Calculated properties

Formula  Space group  System  experiment  Method  Remark  Result
Nb2Mo2Se6TeS  P3m1  -  -  PBE+D3(BJ)  -  theoretical density 6.810 g cm⁻³; average nearest-neighbor distance ⟨dNN⟩ 2.554 Å; lattice parameter a 3.349 Å; lattice constant c 25.39 Å; avg. distance from Te to its 3 NNs 2.775 Å; avg. distance from S to its 3 NNs 2.459 Å
BiSb5Te9  Cm  -  -  r²SCAN+D3(BJ)  -  V/N 33.1 Å^3/atom
Cu3Au-type VPt₃  -  (111)-oriented surface, 9.0 Å thick  -  GGA-PBE  -  magnetization M 0.21 μB/atom
ferroelectric LiNbO3  R3c  (11-20) surface, 7.7 Å film  bulk LiNbO3 (R3c): optical gap 3.78 eV (single crystal, indirect, non-reduced crystal, optical absorption)  HSE06@PBE  -  theoretical bandgap 4.75 eV
hexagonal TiCrP  P6̄2m  -  -  r²SCAN  -  electronic density of states near the Fermi level (within about 0.4 eV) 0.597 states/eV per atom
MoWSSe3  P3m1  neutral W vacancy, 24-atom cell  -  DFT-LDA  doubtful  net μ_spin per cell 0.017 μB
tetragonal NaAgPtH₄  I4̄m2  -  -  MACE-MPA-0 (machine-learned potential)  -  maximum zone-centre vibrational frequency of the computational cell 2030 1/cm
rhombohedral CdSiN₂  R3m  neutral Si self-interstitial (Siᵢ), supercell size: 28 atoms, reference: pure elements  -  PBE+D3  doubtful: it includes the strain energy of another functional's geometry  defect formation enthalpy ΔHf -0.52 eV
hcp Li  P63/mmc  (0001) surface, 5.0 Å film  bulk Li (phase not stated): band gap 0 eV (a metal, no gap)  GGA-PBEsol  -  theoretical bandgap 0.00 eV
WSSe  P-3m1  sheet, 2 layers  -  r²SCAN+rVV10  doubtful  conduction band minimum below the vacuum level 3.40 eV
trigonal Al₂Cu  P3̄m1  Al-site Sn (Sn_Al), +2% biaxial strain in the (0001) plane (cubic {111}), 1 in 18 substituted  -  r²SCAN  -  electronic density of states near the Fermi level (within about 0.4 eV) 0.262 states/eV per atom
Si2CGe  Pmn21  (100) surface, 6.5 Å film  -  GGA-PBE  -  conduction band minimum below the vacuum level 4.53 eV